Computed values

rutile SnO2 (space group P42/mnm), -0.75% biaxial strain in the (001) plane | DFT-HSE06 | calculated band gap: 2.71 eV [measured: unstrained SnO2 (tetragonal, P42/mnm): band gap = 3.6 eV]
AlNbC2 (space group No. 156) | DFT-PBEsol | cell parameter a: 3.551 Å | lattice parameter c: 4.487 Å | crystallographic density D_x: 4.878 g/cm^3 | average nearest-neighbor distance ⟨d_NN⟩: 2.056 Å